At the TASK level, Li2PdAl (F-43m) (remark: not checked against measurements) shows a Fermi surface area (both spin channels included) of 36.9 Å⁻², a mean Fermi velocity v$_F$ of 10.6 ×10⁵ m/s and a N(E$_F$) of 0.320 states/(eV atom). At the r2SCAN ΔSCF on r2SCAN+rVV10 geometries level, a surface Co atom (bonded to 9 Co, and to C of the adsorbate; 0.1 Å above the adsorbate-free surface's top heavy atom; one of 2 alike) beside reacted RuCp2 (split into C10H9Ru (on Co) and H (on Co)) on bare Co(0001) (coverage 1.19 per nm²) (remark: its lab check passed, but had no case like this; other products may be lower; about the mean of a spin-split line) shows a XPS chemical shift of Co 2p3/2 from the substrate component of -0.15 eV, an initial-state contribution to the substrate-referenced cobalt 2p3/2 binding-energy shift of -0.15 eV and a relaxation contribution to the Co 2p3/2 chemical shift with respect to the substrate peak of 0.00 eV. According to rev-vdW-DF2, the band of the umbrella of CH3 bonded to N (mixed with the antisymmetric deformation of CH3 bonded to Si; 2 modes per cell) at the reacting site before the step O-H* + O-SiMe2(NMe2)* → (O)2SiMe2* + HNMe2 (earlier: SiMe2(NMe2)2 binds at O-H and loses NMe2 as HNMe2) on SiO$_2$ (amorphous, surface OH: 4.1 nm⁻²) (slab model with a cell area of 1.5 nm²) (remark: not checked against measurements; one small patch, and a learned potential made the glass) has an IR intensity per cell from the dynamic dipole normal to the surface of 0.4 km/mol. At the PBE0-D3(BJ)//ωB97X-D3(BJ) level, O⁻ formation from gaseous VOF$_3$ by electron-induced ion-pair dissociation, leaving VF$_3$⁺ (remark: not checked against measurements) shows a thermodynamic threshold energy at 0 K of 14.05 eV. According to DD-PBE0 on HSE06 geometries, a Rh substitutional on Ga (Rh$_{Ga}$) in InGaZnO$_4$ (indium gallium zinc oxide) (P2/m, monoclinic) (Ga and Zn ordered in rows, charge +1, spin 1/2, about Cs symmetry, nucleus: Ga with 5 O at 1.85 to 2.19 Å, 3.4 Å from the atom with the most spin, mean of 2 alike) (remark: the isotropic part lacks core polarization) has a ⁶⁹Ga isotropic hyperfine coupling of 64.6 MHz and an axial hyperfine coupling constant b of ⁶⁹Ga (with A∥ = a + 2b) of 5.91 MHz. At the r2SCAN+rVV10 level, iPrOH adsorbed on bare anatase TiO2(101) (adsorbed as the whole molecule, 0.86 per square nanometre) shows an E$_{slab}$+ads − E$_{slab}$ − E$_{ads}$,free of -1.29 eV. At the PBE0-D3(BJ) level, the gas-phase reaction PH2(nPr) → PH3 + propene shows a transition-state imaginary wavenumber (magnitude) of 1351 cm-1, a d(C-H) of the breaking bond in the transition state of 1.394 angstrom, a d(P-C) of the breaking bond in the transition state of 2.466 angstrom and a P···H separation in the TS structure for the nascent bond of 1.679 angstrom. According to r2SCAN-D4//ωB97X-D3(BJ), the gas-phase DI channel e⁻ + SnF$_3$(NH$_2$) → 2e⁻ + SnF$_2$(NH$_2$)⁺ + F (remark: not checked against measurements; a structure keeps a stray imaginary mode) has a thermodynamic threshold energy at 0 K of 13.46 eV. At the r2SCAN with HSE06 band edges level, a C substitutional on Al (C$_{Al}$) in InAl$_7$N$_8$ (indium aluminum nitride) (Cm, monoclinic) (at the 4b lattice site of an ordered alloy, with 4 nitrogen neighbours averaging 1.89 Å from the site, carbon at a chemical potential of 0 eV and aluminum at -3.06 eV, taking the pure elements as zero) (remark: an unsure finite-size correction; not checked against measurements) shows an E$_f$(q = -3, E$_F$ = E$_{VBM}$) of 18.07 eV. At the r2SCAN meta-GGA level, a Zn atom (bonded to 5 O; 2.84 Å from the defect) at interstitial H (charge +1; as a hydroxyl; nearest metals Ga at 2.3 Å, Zn at 2.3 Å, Ga at 2.4 Å, Ga at 2.6 Å and Zn at 2.8 Å) in amorphous Ga-Zn mixed oxide with a molar Ga-to-Zn ratio of 1:1 (remark: not checked against measurements; a learned potential made the glass; without the cell's charged background, about 0.2 eV higher per unit of positive charge; with the core hole its sign may differ) shows an initial-state Zn 1s core-level shift (CLS) from the mean Zn binding energy in the defect-free film of -0.43 eV and a change in the atom's initial-state Zn 1s binding energy on introducing the defect of 0.17 eV. At the r2SCAN+rVV10 level, the removal of one surface atom as AlF(g) on initially clean Al(111) after adsorption of 14.5 F atoms per nm² (in-plane supercell area: 0.83 nm2) (remark: not checked against measurements; a rebuilt layer, which a real surface needn't reach; an upper bound) shows a ΔE$_{rem}$ (minimum over sites found, any ligands supplied by the surface) of 3.06 eV. At the r2SCAN meta-GGA level, vacancy-compensated Be-doped wurtzite Al$_{0.67}$Sc$_{0.33}$N (Be on 12.5% of cation sites, vacancies on 4.17% of N sites) (0 GPa, Al$_{26}$Sc$_{16}$Be$_6$N$_{46}$ quasirandom supercell, single configuration) (remark: the same calculation in r2SCAN+rVV10 missed its lab check) shows an optical dielectric constant normal to the c-axis of 5.04 and a high-frequency dielectric constant parallel to the c axis of 5.33. At the r2SCAN meta-GGA level, an In atom (bonded to 6 O; 3.90 Å from the defect) at interstitial H (charge -1; as H on metal; nearest metals Zn at 1.7 Å, In at 2.0 Å, In at 3.0 Å, Zn at 3.1 Å and In at 3.5 Å) in amorphous In-Ga-Zn oxide (In:Ga:Zn = 5:1:3) (remark: not checked against measurements; a learned potential made the glass; usually not the lowest form at this charge; without the cell's charged background, about 0.2 eV higher per unit of positive charge; with the core hole its sign may differ) shows an initial-state In 1s core-level shift (CLS) from the mean In binding energy in the defect-free film of 0.13 eV and a change in the atom's initial-state In 1s binding energy on introducing the defect of -0.07 eV. According to ωB97M-V//ωB97X-D3(BJ), gaseous RhF5 (name: rhodium pentafluoride) has an electronic energy difference E(quintet) − E(triplet) of 0.52 eV. According to HISS, a-In-Ga-O (In:Ga = 1:5) containing an O_i defect (peroxide configuration when the defect charge is 0, one O coordinated by two Ga (1.85, 2.34 Å), the other by Ga (1.96 Å) and In (2.18 Å)) (remark: a learned potential made the glass; not checked against measurements, and a related check on crystals missed; a single hole may be bound too weakly; one site in one model; includes a lasting rearrangement of the glass) has a (0/-) defect level below the bottom of the conduction band of 1.61 eV, a (-/2-) defect level below the bottom of the conduction band of 2.33 eV, a (0/-) defect level above the top of the valence band of 2.66 eV and a (-/2-) defect level above the top of the valence band of 1.94 eV. According to transition-state theory on ωB97M-V//r2SCAN+rVV10, (cyclopentadienyl)tris(dimethylamido)hafnium adsorbed on a full inhibitor layer of acetylacetone (enol) (bound by Hacac + OH* → C5H7O2* + H2O; 3.3 per nm²), less one molecule per cell, on amorphous HfO$_2$ with 6.7 OH per 100 Å² of surface (1.19 nm² slab cell, gas phase at 10 Pa) (remark: not checked against measurements; one patch of a glass that a learned potential made; with estimated vibrations) has a log10 of the equilibrium site occupancy (fraction of sites) by the intact molecule at 250 °C, neglecting reactions of -8.1.